First-principles data

Q: What does HSE give for Ga2 P1 Sb1 (Pmc2<sub>1</sub>, #26)?
A: The calculated smallest direct gap is 0.853 eV.

Q: What does r2SCAN0 give for Ga2 Mg1 N4 Si1 (I-42m, #121) ((001) biaxial strain, ε = +1.5%)?
A: The calculated smallest direct gap is 5.223 eV.